transition-state theory on rev-vdW-DF2//r2SCAN+rVV10 (no better than guessing on published processes) run on W(110) (bare) against a-Si3N4 terminated by NH2 at 4.3 per nm² and NH at 4.3 per nm², initial uptake of MoCl5 after the inhibitor benzaldehyde (100 Pa; a full layer wherever it stays), precursor at 10 Pa (remark: this method missed its lab check on sticking probabilities; first steps on ideal surfaces, not a film's selectivity; one patch of a glass that a learned potential made; the limits are for a further step that takes 1 s or no time; the slab has a lower form; this approach missed its lab check on selectivity; uptake on Si3N4 may be too high; uptake on W(110) may be too high) finished: lower limit of log10 of the uptake rate on W(110) over that on Si3N4 (400 °C) = -3.8, lower limit of log10 of the uptake rate on W(110) over that on Si3N4 (550 °C) = -6.4, upper limit of log10 of the uptake rate on W(110) over that on Si3N4 (400 °C) = -0.1, upper limit of log10 of the uptake rate on W(110) over that on Si3N4 (550 °C) = 0.0